polar dissociation of an isolated InFCl molecule to InF⁺ and Cl⁻ by electron impact by PBE0-D3(BJ)//ωB97X-D3(BJ) (remark: not checked against measurements) → thermochemical onset at 0 K 8.19 eV
the gas-phase dissociative electron attachment e⁻ + MoSCl2 → MoSCl + Cl⁻ by ωB97M-V//ωB97X-D3(BJ) (remark: not checked against measurements) → thermochemical onset at 0 K 0.52 eV
gas-phase dissociative ionization e⁻ + YH(vinyl)2 → YH(vinyl) + C2H3⁺ + 2 e⁻ by ωB97M-V//ωB97X-D3(BJ) (remark: not checked against measurements) → thermochemical onset at 0 K 12.08 eV
dissociative electron capture by gaseous Bi(OH)2 to form the Bi(OH)⁻ anion and neutral OH by ωB97M-V//ωB97X-D3(BJ) (remark: not checked against measurements) → thermochemical onset at 0 K 1.54 eV
gas-phase dissociative ionization e⁻ + CH3CO → CMe⁺ + O + 2 e⁻, parent molecule: acetyl radical by B2GP-PLYP-D3(BJ)//ωB97X-D3(BJ) (remark: not checked against measurements) → thermochemical onset at 0 K 16.31 eV
gas-phase dissociative electron attachment e⁻ + GaMe2(OSiMe3) → GaMe2 + OSiMe3⁻ by ωB97M-V//ωB97X-D3(BJ) (remark: not checked against measurements) → thermochemical onset at 0 K 1.94 eV
loss of Cl⁻ from SnCl3Br on gas-phase electron attachment to leave neutral SnCl2Br by r2SCAN-D4//ωB97X-D3(BJ) (remark: not checked against measurements) → thermochemical onset at 0 K -0.14 eV
the gas-phase dissociative ionization e⁻ + Zn(NHtBu)2 → Zn(NHtBu) + NHtBu⁺ (rearranged) + 2 e⁻ by r2SCAN-D4//ωB97X-D3(BJ) (remark: not checked against measurements) → thermochemical onset at 0 K 8.23 eV
the gas-phase ion-pair formation e⁻ + Sn(tBu)(NMe2) → Sn(tBu)⁺ + NMe2⁻ + e⁻ by ωB97M-V//ωB97X-D3(BJ) (remark: not checked against measurements) → thermochemical onset at 0 K 8.64 eV
gas-phase dissociative ionization e⁻ + iPrNH2 → (CH3)2CNH2 + H⁺ + 2 e⁻, parent molecule: isopropylamine by ωB97M-V//ωB97X-D3(BJ) → thermochemical onset at 0 K 17.25 eV
the gas-phase dissociative electron attachment e⁻ + WCp(CO)(NO) → WCp(NO)⁻ + CO by ωB97M-V//ωB97X-D3(BJ) (remark: not checked against measurements; far from the other functionals; a ground state's spin is unsure) → thermochemical onset at 0 K 0.87 eV
the gas-phase dissociative electron attachment e⁻ + InF2I → InF2 + I⁻ by ωB97M-V//ωB97X-D3(BJ) (remark: not checked against measurements) → thermochemical onset at 0 K -0.40 eV
gas-phase EI fragmentation CH2(SiCl3)2 + e⁻ → [SiCl3CHSiCl3]⁺ (rearrangement ion) + H + 2e⁻, parent molecule: bis(trichlorosilyl)methane by r2SCAN-D4//ωB97X-D3(BJ) (remark: not checked against measurements) → thermochemical onset at 0 K 12.87 eV
gas-phase dissociative electron attachment e⁻ + Rh(hfac)(CO)2 → Rh(hfac)(CO)⁻ + CO, hfac: hexafluoroacetylacetonato by ωB97M-V//ωB97X-D3(BJ) (remark: not checked against measurements) → thermochemical onset at 0 K -0.22 eV
gas-phase electron-impact dissociative ionization B(NH3) + e⁻ → B⁺ + NH3 + 2e⁻ by PBE0-D3(BJ)//ωB97X-D3(BJ) (remark: not checked against measurements; the neutral has a lower form) → thermochemical onset at 0 K 9.39 eV
gas-phase dissociative ionization e⁻ + AsH2(OiPr) → AsH(OiPr) + H⁺ + 2 e⁻ by CCSD(T)//ωB97X-D3(BJ) (remark: not checked against measurements) → thermochemical onset at 0 K 16.54 eV
SiH2Cl⁻ + F dissociation channel of electron attachment to an isolated SiH2FCl molecule by B2GP-PLYP-D3(BJ)//ωB97X-D3(BJ) (remark: not checked against measurements) → thermochemical onset at 0 K 4.80 eV
gas-phase dissociative electron attachment e⁻ + Hf(OMe)4 → Hf(OMe)3 + OCH3⁻ by PBE0-D3(BJ)//ωB97X-D3(BJ) (remark: not checked against measurements) → thermochemical onset at 0 K 3.50 eV
Cl-atom loss on electron ionization of gaseous MoClBr4 (products: MoBr4⁺ + Cl + 2 e⁻) by CCSD(T)//ωB97X-D3(BJ) (remark: not checked against measurements; some of this molecule's thresholds have a large triples correction) → thermochemical onset at 0 K 10.24 eV
gas-phase dissociative electron attachment e⁻ + SnMe3(OAc) → SnMe2(OAc)⁻ (rearranged) + CH3 by B2GP-PLYP-D3(BJ)//ωB97X-D3(BJ) (remark: not checked against measurements) → thermochemical onset at 0 K 0.71 eV
gas-phase dissociative electron attachment e⁻ + Et2S2 → CH3CH2SSCH2CH2 + H⁻, parent molecule: diethyl disulfide by B2GP-PLYP-D3(BJ)//ωB97X-D3(BJ) (remark: not checked against measurements) → thermochemical onset at 0 K 3.66 eV
I⁻ formation via the gas-phase ion-pair process LiI + e → I⁻ + Li⁺ + e by CCSD(T)//ωB97X-D3(BJ) (remark: not checked against measurements) → thermochemical onset at 0 K 5.93 eV
the gas-phase dissociative ionization e⁻ + Mo(allyl)(CO)2 → Mo(allyl)(CO)⁺ + CO + 2 e⁻ by r2SCAN-D4//ωB97X-D3(BJ) (remark: not checked against measurements; a ground state's spin is unsure) → thermochemical onset at 0 K 8.69 eV
dissociative attachment of an electron to an isolated TaF5(thf) molecule to give atomic fluorine and a TaF4(thf)⁻ anion made up of loosely bound fragments, thf: tetrahydrofuran by PBE0-D3(BJ)//ωB97X-D3(BJ) (remark: not checked against measurements) → thermochemical onset at 0 K 5.05 eV